Simulation summary

Calculations on a Ga atom (bonded to 4 O; to 5 O without the defect; 3.81 Å from the defect) at an O vacancy holding one H (charge +1; as H on metal; the missing O was bonded to 2 In and 1 Ga; nearest metals Ga at 1.9 Å, In at 2.0 Å, In at 2.4 Å, Ga at 3.3 Å and Zn at 3.4 Å) in InGaZnO4 quenched into the amorphous state at 3 K ps⁻¹ with DFT (r2SCAN) (remark: not checked against measurements; a learned potential made the glass; without the cell's charged background, about 0.2 eV higher per unit of positive charge; with the core hole its sign may differ) yield an initial-state Ga 1s binding energy relative to the average for gallium in the defect-free film of 0.28 eV and an initial-state contribution to the Ga 1s binding energy shift, referenced to the same atom with no defect present of -0.04 eV.